Simulation summary

Compound & Symmetry & Theory & Remark & E$_{form}$ [eV atom⁻¹] \\
\hline
NaBaSrO$_6$I & R3, rhombohedral & LDA & doubtful: it includes the strain energy of another functional's geometry & -2.1 \\